Formula & Symmetry & Functional & Result \\
\hline
IrCa$_{2}$Si & Amm2 & r²SCAN & mean Bader basin volume (Ca) 15.3 Å³; mean Bader basin volume (Ir) 39.9 Å³; mean Bader basin volume (Si) 26.1 Å³ \\
MgPd2Zn2 & C2/m & r²SCAN & mean Bader basin volume (Mg) 5.3 Å³; mean Bader basin volume (Pd) 20.2 Å³; mean Bader basin volume (Zn) 14.0 Å³ \\